Computed values

| crystal | space group | theory | result |
|---|---|---|---|
| Zr5Pb3P | P63/mcm | r2SCAN | reflectance (450 nm) 44 %; reflectance (550 nm) 51 %; reflectance (633 nm) 52 %; reflectance (650 nm) 53 % |
| SrCaGe2O6 | C2/c | r²SCAN with spin–orbit coupling | valence spin splitting 0.00 meV; valence spin splitting coefficient α 0.00 eV Å; conduction spin splitting 0.00 meV; conduction spin splitting coefficient α 0.00 eV Å |
| Zr2V3Pt | P63/mmc | r2SCAN | electrons per atom (filled shells, Zr 4d) 3.1; band centre from the Fermi level (filled shells, Zr 4d) -1.65 eV; electrons per atom (filled shells, V 3d) 3.9; band centre from the Fermi level (filled shells, V 3d) -1.27 eV; electrons per atom (filled shells, Pt 5d) 8.8; band centre from the Fermi level (filled shells, Pt 5d) -4.39 eV |
| Mn2Co21B6 | Fm-3m | r2SCAN | magnetic moment 1.2 μB per atom |
| Ag2ZnNiF6 | P-1 | r²SCAN+U | field gradient Vzz (Ni) -0.097 ×10²¹ V/m²; field gradient's asymmetry (Ni) 0.97; quadrupole coupling size (Ni) 0.380 MHz; highest NQR line (Ni) 0.218 MHz |
| YPd3Au4 | I4/mmm | r2SCAN | mean Bader charge (Y) 1.84 e; mean Bader charge (Pd) -0.12 e; mean Bader charge (Au) -0.37 e |
| Ba3Ga4Ge4 | C2/m | r2SCAN | electrons per atom (filled shells, Ba 5p) 5.9; band centre from the Fermi level (filled shells, Ba 5p) -13.87 eV; electrons per atom (filled shells, Ga 4s) 1.3; band centre from the Fermi level (filled shells, Ga 4s) -6.23 eV; electrons per atom (filled shells, Ga 4p) 2.2; band centre from the Fermi level (filled shells, Ga 4p) -3.39 eV |
| HgGeTeO6 | P312 | r2SCAN | electron effective mass 0.23 electron masses |
| EuPd2As2 | I4/mmm | r2SCAN | states at the Fermi level per eV per atom of its element (Eu 5d) 0.31; states at the Fermi level per eV per atom of its element (Eu 4f) 0.78; states at the Fermi level per eV per atom of its element (Pd 4d) 0.29; states at the Fermi level per eV per atom of its element (As 4s) 0.040; states at the Fermi level per eV per atom of its element (As 4p) 0.31 |
| Co3Rh | Pm-3m | r2SCAN | states at the Fermi level per eV per atom of its element (Co 3d) 0.72; states at the Fermi level per eV per atom of its element (Rh 4d) 0.62 |
| Mg2ZrTa3N6 | C2/m | r2SCAN | width of hyperbolic range 0.51 eV; mean interband ε2 from 800 to 2500 nm 21 |
| MnCu4Al | Cmmm | r2SCAN | field gradient Vzz (Mn) -0.84 ×10²¹ V/m²; field gradient's asymmetry (Mn) 0.65; quadrupole coupling size (Mn) 6.69 MHz; highest NQR line (Mn) 1.87 MHz; field gradient Vzz (Al) -0.23 ×10²¹ V/m²; field gradient's asymmetry (Al) 0.89 |
| NaFePO4 | Pnma | r²SCAN+U | elastic constant (C11) 176 GPa; elastic constant (C12) 57.0 GPa; elastic constant (C13) 70.7 GPa; elastic constant (C22) 159 GPa; elastic constant (C23) 52.2 GPa; elastic constant (C33) 163 GPa |
| Ti2GeSi3 | C2221 | r2SCAN | resistivity times mean free path along worst axis 14.8 ×10⁻¹⁶ Ω m² |
| Eu3S4 | I-43d | r²SCAN+U | mean spins with what they induce (Eu) 6.32 μB |
| Ca5PdAu2 | Pbam | r2SCAN | interband ε2 (3 eV) 3.0; interband ε2 (5 eV) 4.1 |